First-principles data

According to HSE06, rock-salt zinc monoselenide has a DOS within ~0.2 eV of EF of 0.151 states/eV per atom and an average vF of 3.985 10⁵ m/s.

According to WC, PtGe (platinum monogermanide) (P63/mmc) (in the ZrGe lattice) has a DOS within ~0.2 eV of EF of 0.538 states/eV per atom.